Simulation summary

LDA run on NbWGe₂Si₂ in C2/m finished: density of states within about 0.2 eV of the Fermi level = 0.264 states/eV per atom